Computed values

[GGA-PBEsol] rhodium at the coincidence-lattice interface of copper (111) with the nitrogen-terminated (111) face of TiN, 0.66 nm² of interface per solute atom, surface cell ratio 4:3, relative rotation 30°, residual TiN strain -2.4% / -2.4% (remark: not checked against measurements; an idealized interface, with no sites tried inside the TiN): segregation energy from a substitutional site in bulk Cu (negative if bound) (most stable site) = 0.02 eV
[GGA-PBEsol] C-type Sc2O3, migration of the Ti interstitial, path: the lowest for long-range travel, charge +2 (remark: the supercell may bias an open shell's anisotropy; not checked against measurements): slope of the migration barrier with tensile biaxial strain in the (001) plane (minimum over orientations) = -233 meV/%, slope of the migration barrier with tensile biaxial strain in the (001) plane (maximum over orientations) = 102 meV/%, slope of the migration barrier with tensile strain under uniaxial stress along [110] (minimum over orientations) = -188 meV/%, slope of the migration barrier with tensile strain under uniaxial stress along [110] (maximum over orientations) = 96 meV/%
[HSE06] m-ZrO2, Cl-F pair (Cl_O–F_O), charge +1, spin 1/2, on the O site with 3 Zr at a mean 2.09 Å and the O site with 3 Zr at a mean 2.09 Å, about C1 symmetry, nucleus: O with 4 Zr at 2.17 to 2.26 Å, 2.17 Å from the atom with the most spin: isotropic ¹⁷O hyperfine coupling a = -0.39 MHz, axial ¹⁷O hyperfine coupling b (A∥ = a + 2b) = -2.98 MHz, quadrupole coupling eQVzz/h of ¹⁷O = -1.05 MHz, field-gradient asymmetry η = 0.48, net spin on the atom (in its Voronoi cell) = 0.037 electrons, net p spin on the atom (in its PAW sphere) = 0.004 electrons
[r²SCAN molecular dynamics] initially bare Al(111), then modified (added F: 29.0 per nm²), recoil ejection of Al from the surface, kick along the outward normal to the Al atom, which has 6 Al-F and 3 Al-Al bonds to the surface and lies 0.98 Å below the highest atom, 0.83 nm² cell at 0 K, one trajectory after a recoil of 22.91 eV: kinetic energy of the Al along the normal (at 4.28 fs) = 20.45 eV, kinetic energy of the Al along the normal (at 8.94 fs) = 17.08 eV, kinetic energy of the Al along the normal (at 13.04 fs) = 16.67 eV, kinetic energy of the Al along the normal (at 18.05 fs) = 15.34 eV, kinetic energy of the Al along the normal (at 22.48 fs) = 12.89 eV, kinetic energy of the Al along the normal (at 28.44 fs) = 9.80 eV
[ωB97M-V/SMD//B3LYP-D4] intermediate in the aqueous cleavage of the Si-N bond of Si(OH)3-NHSi(NH2)3 (a cluster model of silicon nitride) by H3PO4, 3 further explicit waters, etchant at 1 mol/L, associative path; at this point: adduct: Si-N Wiberg bond order (bond to the leaving group) = 0.34, intrinsic atomic orbital charge on the central Si = 1.85 e, intrinsic atomic orbital charge on the leaving N = -0.96 e
[ωB97M-V/SMD//B3LYP-D4 with no outer waters] aqueous conversion of [TiCl(OH)3(H2O)2]⁻ (distorted octahedral, doublet) to [TiCl(OH)3(H2O)]⁻ (trigonal bipyramidal, doublet), any H2O consumed or released counted as liquid water (remark: not checked against measurements): standard Gibbs energy change at 25 °C = -13.2 kJ/mol
[r²SCAN+rVV10 on r²SCAN geometries] an extra Au atom in amorphous Si2N2O, Fermi level at mid-gap (remark: not checked against measurements; a learned potential made the glass; no lower charge was tried): most stable charge state = -1 e
[r²SCAN] amorphous oxide of Ga and Zn in the atomic ratio 2:1, O atom (neighbours Ga at 1.82 Å (which has 4 O), Ga at 1.83 Å (4 O), Zn at 2.03 Å (4 O)), sample 3, generated by quenching, no defect introduced (remark: not checked against measurements; a learned potential made the glass): initial-state O 1s binding-energy shift (relative to its element's mean in the defect-free film) = 0.00 eV
[HSE06] corundum (Al2O3), As on the O site, M_tot = 1 μ_B at q = 0, M_tot = 0 μ_B at q = -1: mass-weighted displacement ΔQ between the charge states (0/-1) = 1.28 amu^½ Å, largest displacement of an atom between the charge states (0/-1) = 0.12 Å
[HSE06-D3(BJ) on r²SCAN+rVV10 geometries] monolayer AlSe (GaSe type) on monolayer PtSe2, antiparallel-stacked, AbC AccA, anion positions in capital letters, lowest plane first, strained to remove the lattice mismatch (remark: not checked against measurements): electrostatic potential step (vacuum above minus below) = 183.0 mV
[PBEsol on HSE06 geometries] cubic Y2O3 [Ia-3], Bi on the Y site, charge +1, spin 1/2, on the Y site with 6 O at a mean 2.28 Å, about S6 symmetry, nucleus: Y with 6 O at 2.22 to 2.37 Å, 3.55 Å from the atom with the most spin, mean of 6 alike (remark: this charge is never the stable one): net spin on the atom (in its Voronoi cell) = 0.003 electrons
[GGA-PBEsol] amorphous HfO2 surface model (OH coverage = 6.7 nm⁻²), band of the O-H stretch of hydrogen-bonded OH bonded to two Hf (one mode per cell) at the reacting site after the step O-H* + SiMe3(NMe2) → O-SiMe3* + HNMe2, A_cell = 1.2 nm² (remark: not checked against measurements; one small patch, and a learned potential made the glass; the product may have lower forms; rough, from few k-points): infrared intensity (per cell, summed over both in-plane directions) = 1600 km/mol
[PBEsol on HSE06 geometries] C [Fd-3m], N-O pair (N_C–O_C), charge 0, spin 1/2, about Cs symmetry, nucleus: O with 2 C at 1.39 Å, part of the defect, 2.01 Å from the atom with the most spin: isotropic ¹⁷O hyperfine coupling a = -212 MHz, axial ¹⁷O hyperfine coupling b (A∥ = a + 2b) = -14.5 MHz, quadrupole coupling eQVzz/h of ¹⁷O = -12.0 MHz, net spin on the atom (in its Voronoi cell) = 0.106 electrons
[HSE06 on r²SCAN geometries] amorphous oxide of In and Ga in the atomic ratio 1:2, Ga atom (bonded to 5 O; 2.56 Å from the defect) at an O vacancy holding two H (charge +2; as one H on metal and a hydroxyl; the missing O was bonded to 2 In and 1 Ga; nearest metals Ga at 1.9 Å, In at 2.7 Å, Ga at 3.0 Å, Ga at 3.2 Å and In at 3.4 Å) (remark: such values missed their lab check; a learned potential made the glass): quadrupole coupling C_Q of ⁷¹Ga = -11.7 MHz
[r²SCAN+rVV10] clean Mo(110), C atom (bonded to 3 H and Hf, and to 3 Mo of the surface) of intact adsorbed Hf(MeCp)2Me(OMe), θ = 0.65 nm⁻² (remark: partly dissociated, with a bond stretched by over 18%; at best metastable, as a reacted form is lower): shortest bond length C-H = 1.12 Å, longest bond length C-H = 1.16 Å, bond length C-Hf = 2.74 Å, shortest bond length C-Mo (to the surface) = 2.33 Å, longest bond length C-Mo (to the surface) = 2.46 Å, height above the adsorbate-free surface's top heavy atom = 1.8 Å
[r²SCAN] a Si dangling bond (backed by two Si and one O) with added H near the interface of Al2O3/SiO2 on Si(001), 0.6 Å into the Si from interface 1, the upper (001) face of Si against SiO2 (remark: one site in one model; this method missed its lab check): Si-H bond length (charge state 0) = 1.485 Å, harmonic Si-H stretch wavenumber (charge state 0) = 2201 cm-1, anharmonic Si-H stretch wavenumber (charge state 0) = 2133 cm-1, harmonic Si-D stretch wavenumber (charge state 0) = 1583 cm-1, anharmonic Si-D stretch wavenumber (charge state 0) = 1548 cm-1
[r²SCAN] additional Cl atom in a-Ta50Si20N30, in the deepest energy well of each simulation box, averaged over boxes (remark: a most stable site has a host atom moved to another place, and a lower one may have been missed; a learned potential made the glass): distance from Cl to the nearest host atom = 2.49 Å, coordination number of Cl = 6.7
[ωB97X-D3(BJ)] protonolysis reaction WO2Cl2(g) + CH3CH2OH(g) → WO2(CH3CH2O)Cl(g) + HCl(g): activation entropy at 298 K and 1 bar (from separated reactants, singlet path) = -171.3 J/(mol K), zero-point contribution to the activation enthalpy (from separated reactants, singlet path) = -9.1 kJ/mol
[HSE06] β-Ga2O3, Cd on the Ga site, charge +1, spin 1, on the Ga site with 6 O at a mean 2.00 Å, about Cs symmetry, nucleus: Cd with 6 O at 2.06 to 2.20 Å, part of the defect, 2.17 Å from the atom with the most spin (remark: the isotropic part lacks core polarization): isotropic ¹¹¹Cd hyperfine coupling a = 513 MHz, axial ¹¹¹Cd hyperfine coupling b (A∥ = a + 2b) = 9.43 MHz
[r²SCAN] amorphous Ga-Zn oxide (Ga:Zn = 1:5), Zn atom (bonded to 3 O and 1 H; to 4 O without the defect; 1.90 Å from the defect) at an O vacancy holding one H (charge -1; as H on metal; the missing O was bonded to 2 Ga and 1 Zn; nearest metals Ga at 1.6 Å, Zn at 2.0 Å, Ga at 2.9 Å, Zn at 3.0 Å and Zn at 3.3 Å) (remark: not checked against measurements; a learned potential made the glass; metals trap two of the electrons, and in HSE06 such forms are almost never as stable as charge +1; without the cell's charged background, about 0.2 eV higher per unit of positive charge; with the core hole its sign may differ): initial-state Zn 1s binding-energy shift (relative to its element's mean in the defect-free film) = 0.90 eV, initial-state Zn 1s binding-energy shift (relative to the same atom without the defect) = 0.70 eV
[r²SCAN+rVV10] TiN(111) with a full monolayer of NH in the next-layer N positions, reaction N-H* + TiF4 → N-TiF3* + HF (first ligand exchange), lateral cell area of 0.93 nm² (remark: this method missed its lab check on barriers; a higher saddle may lie on the way; the saddle covers only a later part of the step): activation barrier (from the start of the path) = 0.66 eV, transition-state energy (relative to the separated reactants) = -0.66 eV, overall barrier (largest rise from any state to a later one, desorption included) = 0.96 eV
[HSE06 on r²SCAN geometries] amorphous In-Ga-Zn oxide (In:Ga:Zn = 5:1:6), Zn atom (bonded to 4 O at 1.97 to 2.02 Å), defect-free, quenched sample 6 (remark: such values missed their lab check; a learned potential made the glass): quadrupole coupling C_Q of ⁶⁷Zn = 29.5 MHz
[LAK on r²SCAN geometries] amorphous oxide of Ga and Zn in the atomic ratio 1:2, O atom (bonded to 1 Ga and 3 Zn; 3.88 Å from the defect) at interstitial H (charge +1; as a hydroxyl; nearest metals Zn at 2.4 Å, Zn at 2.4 Å, Zn at 2.4 Å, Ga at 2.6 Å and Zn at 2.8 Å) (remark: such values missed their lab check; a learned potential made the glass; includes a lasting rearrangement of the glass): quadrupole coupling C_Q of ¹⁷O = -3.43 MHz
[r²SCAN] wurtzite AlN [P63mc], Ga on Al's site next to Ge on Al's site, charge -1 (remark: such values missed their lab check, which had only other elements): initial-state Al 2p binding-energy shift from the perfect crystal (one atom 2.7 Å from the defect's centre, the lower in value of 2 sorts there) = -0.69 eV, initial-state Al 2p binding-energy shift from the perfect crystal (one atom 2.7 Å from the defect's centre, the higher in value of 2 sorts there) = -0.31 eV, initial-state Al 2p binding-energy shift from the perfect crystal (one atom 3.4 Å from the defect's centre) = -0.29 eV, initial-state Al 2p binding-energy shift from the perfect crystal (one atom 3.5 Å from the defect's centre, the lower in value of 2 sorts there) = -0.66 eV, initial-state Al 2p binding-energy shift from the perfect crystal (one atom 3.5 Å from the defect's centre, the higher in value of 2 sorts there) = -0.36 eV, initial-state Al 2p binding-energy shift from the perfect crystal (one atom 4.1 Å from the defect's centre, the lower in value of 2 sorts there) = -0.64 eV
[PBE0-D3(BJ) on r²SCAN+rVV10 geometries] amorphous La2Si2O7, one He atom (remark: not checked against measurements; a learned potential made the glass): solution energy at the lowest site (from the free gas, negative if bound, median over 5 cells) = 0.03 eV
[RPBE//rev-vdW-DF2] reaction Si2Cl6* → 2 SiCl3* on Si-terminated PtSi(011) (axes b < a < c) precovered with 15.8 Si per nm², lateral cell area: 1.58 nm² (remark: the search may have missed a lower arrangement of the layer; DFT didn't follow the whole path; the clean surface's value is doubtful; it binds differently on the clean surface): energy of the transition state less that on the clean surface, both relative to the gas = 0.54 eV
[rev-vdW-DF2//r²SCAN+rVV10] unpassivated In0.5Ga0.5As(110) surface, etch step (*As)(*Br)GaBr2 → the surface without it + GaBr3(g) (GaBr3 leaving; once the site has reacted with 3 Br2), 1.46 nm² slab model (remark: not checked against measurements; the alloy is an ordered stand-in): reaction energy (to the separated products) = 0.98 eV
[B3LYP-D4/C-PCM] second intermediate in the aqueous cleavage of the Si-O bond of Si(OSiH3)F2-OSiH3 (a cluster model of SiO2) by acid hydrolysis with H3O⁺, 2 further explicit waters, etchant at 1 mol/L, associative path; at this point: adduct: Si-O distance (bond to the leaving group) = 1.617 Å
[harmonic transition-state theory on r²SCAN+rVV10//rev-vdW-DF2] the reaction HfH(cyclo[CCHCHCHCH])Cp(NH)Cl* → HfH(cyclo[CCHCHCHCH])Cp(NH)* + Cl* on Hf/N-terminated HfN(100) (remark: the same calculation in rev-vdW-DF2 missed its lab check on barriers): log10 of the forward rate constant in s⁻¹ (200 °C) = 10.5, log10 of the forward rate constant in s⁻¹ (300 °C) = 10.9, log10 of the forward rate constant in s⁻¹ (400 °C) = 11.1, log10 of the backward rate constant in s⁻¹ (300 °C, per site at unit coverages) = 9.0
[harmonic transition-state theory on optB88-vdW//rev-vdW-DF2] the reaction RuCl4* + Si* → RuCl3* + SiCl* on Ru/Si-terminated CsCl-type RuSi(110) precovered with 14.4 Si per nm², 0.97 nm² cell (remark: the same calculation in rev-vdW-DF2 missed its lab check on clean surfaces' barriers; the surface itself rearranges; the layer rearranges into a higher form than its reference, and a lower one may exist; an adsorbed state may be short-lived; only an estimate, as no saddle converged): log10 of the backward rate constant in s⁻¹ (300 °C, per site at unit coverages) = -27.7
[r²SCAN+rVV10] Ta2 cluster on H-terminated Si(111) (one H per top Si atom), lowest-energy configuration found, surface reaction allowed (remark: this method missed its lab check; it reacts with the surface, and a lower structure may well be missing): binding energy per atom against isolated adatoms (positive if bound) = 0.61 eV
[r²SCAN] amorphous mixed oxide of indium, gallium and zinc in the atomic proportions 2:3:1, Ga atom (neighbours O at 1.86, 1.89, 1.93 and 2.17 Å; H at 1.65 Å; nearest metal Ga at 3.16 Å; 1.65 Å from the defect) at an O vacancy holding one H (charge 0; as H on metal; the missing O was bonded to 2 In and 2 Ga; nearest metals Ga at 2.0 Å, Ga at 2.0 Å, In at 2.5 Å, In at 2.5 Å and In at 3.5 Å) (remark: not checked against measurements; a learned potential made the glass; this method's Ga and In couplings were 30 to 70% too small in two measured radicals; the isotropic part lacks core polarization; this form is never the stable one in HSE06): isotropic ⁶⁹Ga hyperfine coupling = 302 MHz, principal ⁶⁹Ga hyperfine value (smallest in size) = 288 MHz, principal ⁶⁹Ga hyperfine value (middle in size) = 289 MHz, principal ⁶⁹Ga hyperfine value (largest in size) = 329 MHz